DFT results

We ran RPBE//rev-vdW-DF2 on the splitting of surface-bound SiH₂Cl₂ into adsorbed SiH₂Cl and one chlorine adatom on the silicon-terminated (111) face of C54-structure TiSi₂ precovered with 8.8 extra silicon atoms per square nanometer (surface cell area 1.36 nm²) (remark: the reactant is unbound in this method, so this means little) and found that its Ea from the adsorbed reactant is 0.99 eV.
We ran ωB97M-V//ωB97X-D3(BJ) on the gas-phase dissociative ionization e⁻ + AlCl(OSiH3) → Al(OSiH3)⁺ + Cl + 2 e⁻ (remark: not checked against measurements) and found that its thermochemical threshold Eth(0 K) is 11.80 eV.